| compound | system | method | remark | total outer-water charge (IAO) [e] |
|---|---|---|---|---|
| Co(NH<sub>3</sub>)<sub>5</sub>(H<sub>2</sub>O)²⁺ (aq) | geometry: octahedral, multiplicity: 4 | ωB97M-V/SMD//B3LYP-D4 with 12 explicit outer waters | - | 0.21 |
| aqueous [Fe(NO3)(H2O)5]²⁺ | pentagonal bipyramidal, sextet, ligand bound by 2 O; ligand, in any protonation state: nitrate | ωB97M-V/SMD//B3LYP-D4 with 12 explicit outer waters | - | 0.87 |
| aqueous-phase [Ru(C<sub>2</sub>H<sub>3</sub>N<sub>3</sub>)(H<sub>2</sub>O)<sub>5</sub>]3+ | octahedral, doublet, ligand bound by 1 ring N, protonated at ring N; ligand, in any protonation state: 1,2,4-triazole | ωB97M-V/SMD//B3LYP-D4 with 12 explicit outer waters | - | 0.84 |
| [Ge(C<sub>2</sub>H<sub>2</sub>O<sub>3</sub>)(OH)<sub>2</sub>(H<sub>2</sub>O)] in aqueous solution | trigonal bipyramidal, singlet, ligand bound by 1 alcohol O and 1 carboxyl O; ligand, in any protonation state: glycolate | ωB97M-V/SMD//B3LYP-D4 with 12 explicit outer waters | - | 0.09 |
| Fe(C<sub>2</sub>HO<sub>4</sub>)(H<sub>2</sub>O)<sub>5</sub>²⁺ (aq) | octahedral, sextet, ligand bound by 1 carboxyl O, protonated at carboxyl O; ligand, in any protonation state: oxalate | ωB97M-V/SMD//B3LYP-D4 with 12 explicit outer waters | - | 0.89 |
| Ce(C<sub>5</sub>H<sub>7</sub>O<sub>2</sub>)(H<sub>2</sub>O)<sub>6</sub>²⁺ (aq) | dodecahedral, doublet, ligand bound by 2 carbonyl O; ligand, in any protonation state: acetylacetonate | ωB97M-V/SMD//B3LYP-D4 with 12 explicit outer waters | - | 0.39 |
| Cu(NH<sub>3</sub>)<sub>2</sub>⁺ (aq) | linear, S = 0 | ωB97M-V/SMD//B3LYP-D4 with 12 explicit outer waters | - | 0.07 |
| aqueous-phase [Ru(C<sub>10</sub>H<sub>8</sub>N<sub>2</sub>)(H<sub>2</sub>O)<sub>4</sub>]3+ | octahedral, doublet, ligand bound by 2 ring N; ligand, in any protonation state: 2,2′-bipyridine | ωB97M-V/SMD//B3LYP-D4 with 12 explicit outer waters | - | 0.70 |
| [Ta(C<sub>6</sub>H<sub>5</sub>O<sub>7</sub>)(OH)<sub>3</sub>]⁻ in aqueous solution | octahedral, singlet, ligand bound by 1 alcohol O and 2 carboxyl O, protonated at carboxyl O; ligand, in any protonation state: citrate | ωB97M-V/SMD//B3LYP-D4 with 12 explicit outer waters | - | -0.11 |
| [MoO<sub>3</sub>(C<sub>2</sub>H<sub>3</sub>O<sub>2</sub>)<sub>2</sub>(H<sub>2</sub>O)]2− in water | octahedral, singlet, ligand bound by 2 carboxyl O; ligand, in any protonation state: acetate | ωB97M-V/SMD//B3LYP-D4 with 12 explicit outer waters | - | -0.53 |
| CoCl<sub>2</sub>(H<sub>2</sub>O)<sub>4</sub>⁺ (aq) | singlet with an octahedral ligand arrangement | ωB97M-V/SMD//B3LYP-D4 with 12 explicit outer waters | - | 0.60 |
| Cd(C<sub>3</sub>H<sub>3</sub>N<sub>2</sub>)(H<sub>2</sub>O)<sub>5</sub>⁺ (aq) | octahedral, singlet, ligand bound by 1 ring N; ligand, in any protonation state: pyrazole | ωB97M-V/SMD//B3LYP-D4 with 12 explicit outer waters | - | 0.33 |
| [NbOCl(OH)2(H2O)2] in water | singlet with an octahedral ligand arrangement | ωB97M-V/SMD//B3LYP-D4 with 12 explicit outer waters | - | 0.21 |
| aqueous [Co(NH3)3(OH)]⁺ | tetrahedral, quartet | ωB97M-V/SMD//B3LYP-D4 with 12 explicit outer waters | - | -0.02 |
| aqueous [Mn(HO2)(OH)(H2O)4] | octahedral, sextet, ligand bound by 1 O, protonated at O; ligand, in any protonation state: peroxide | ωB97M-V/SMD//B3LYP-D4 with 12 explicit outer waters | - | -0.08 |
| aqueous [NiCl4(H2O)2]²⁻ | octahedral, triplet | ωB97M-V/SMD//B3LYP-D4 with 12 explicit outer waters | a species may have a lower form | -0.43 |
| [Ti(HPO<sub>4</sub>)(OH)<sub>3</sub>(H<sub>2</sub>O)<sub>2</sub>]⁻ in aqueous solution | octahedral, singlet, ligand bound by 1 phosphoryl O, protonated at phosphoryl O; ligand, in any protonation state: phosphate | ωB97M-V/SMD//B3LYP-D4 with 12 explicit outer waters | - | -0.19 |
| Ru(C<sub>2</sub>H<sub>3</sub>O<sub>2</sub>)(H<sub>2</sub>O)<sub>5</sub>²⁺ (aq) | octahedral, doublet, ligand bound by 1 carboxyl O; ligand, in any protonation state: acetate | ωB97M-V/SMD//B3LYP-D4 with 12 explicit outer waters | a structure keeps a stray imaginary mode | 0.60 |
| [FeF(OH)(H<sub>2</sub>O)<sub>4</sub>] in aqueous solution | octahedrally coordinated, four unpaired electrons, S = 2 | ωB97M-V/SMD//B3LYP-D4 with 12 explicit outer waters | - | -0.08 |
| HfF(OH)<sub>2</sub>(H<sub>2</sub>O)<sub>4</sub>⁺ (aq) | pentagonal bipyramid, spin multiplicity 1 | ωB97M-V/SMD//B3LYP-D4 with 12 explicit outer waters | - | 0.38 |
| Ru(C<sub>6</sub>H<sub>4</sub>O<sub>2</sub>)(H<sub>2</sub>O)<sub>4</sub>⁺ (aq) | octahedral, doublet, ligand bound by 2 phenolic O; ligand, in any protonation state: catecholate | ωB97M-V/SMD//B3LYP-D4 with 12 explicit outer waters | - | 0.41 |
| aqueous [SnCl3(OH)3]²⁻ | octahedral, singlet | ωB97M-V/SMD//B3LYP-D4 with 12 explicit outer waters | - | -0.49 |
| [Hf(NO<sub>2</sub>)(OH)<sub>3</sub>(H<sub>2</sub>O)<sub>3</sub>] in aqueous solution | capped octahedral, singlet, ligand bound by 1 O; ligand, in any protonation state: nitrite | ωB97M-V/SMD//B3LYP-D4 with 12 explicit outer waters | - | -0.07 |
| Sn(NH<sub>3</sub>)(H<sub>2</sub>O)<sub>5</sub>²⁺ (aq) | pentagonal pyramidal, singlet | ωB97M-V/SMD//B3LYP-D4 with 12 explicit outer waters | - | 0.45 |
| aqueous [Ni(C6H5N3)(H2O)5]²⁺ | octahedral, triplet, ligand bound by 1 ring N, protonated at ring N; ligand, in any protonation state: benzotriazole | ωB97M-V/SMD//B3LYP-D4 with 12 explicit outer waters | - | 0.48 |
| aqueous [TiCl2(H2O)4]⁺ | octahedral, doublet | ωB97M-V/SMD//B3LYP-D4 with 12 explicit outer waters | - | 0.55 |
| Ag(C<sub>6</sub>H<sub>5</sub>N<sub>3</sub>)(H<sub>2</sub>O)<sub>3</sub>⁺ (aq) | roughly tetrahedral, singlet, ligand bound by 1 ring N, protonated at ring N; ligand, in any protonation state: benzotriazole | ωB97M-V/SMD//B3LYP-D4 with 12 explicit outer waters | - | 0.23 |
| Sn(C<sub>2</sub>H<sub>3</sub>O<sub>2</sub>)(H<sub>2</sub>O)<sub>3</sub>⁺ (aq) | seesaw, singlet, ligand bound by 1 carboxyl O; ligand, in any protonation state: acetate | ωB97M-V/SMD//B3LYP-D4 with 12 explicit outer waters | - | 0.18 |
| aqueous [Cu(C3H2O4)2(H2O)]²⁻ | square pyramidal, doublet, ligand bound by 4 carboxyl O; ligand, in any protonation state: malonate | ωB97M-V/SMD//B3LYP-D4 with 12 explicit outer waters | - | -0.48 |
| Ce(HO<sub>2</sub>)<sub>2</sub>(H<sub>2</sub>O)<sub>5</sub>⁺ (aq) | square antiprismatic, doublet, ligand bound by 2 O and 1 OH, protonated at O and coordinated O; ligand, in any protonation state: peroxide | ωB97M-V/SMD//B3LYP-D4 with 12 explicit outer waters | - | 0.13 |
| Fe(C<sub>2</sub>O<sub>4</sub>)(H<sub>2</sub>O)<sub>4</sub>⁺ (aq) | octahedral, sextet, ligand bound by 2 carboxyl O; ligand, in any protonation state: oxalate | ωB97M-V/SMD//B3LYP-D4 with 12 explicit outer waters | - | 0.52 |
| aqueous [Ni(C2H6O7P2)(H2O)4] | octahedral, triplet, ligand bound by 2 phosphoryl O, protonated at alcohol O and phosphoryl O ×2; ligand, in any protonation state: 1-hydroxyethane-1,1-diphosphonate | ωB97M-V/SMD//B3LYP-D4 with 12 explicit outer waters | - | 0.15 |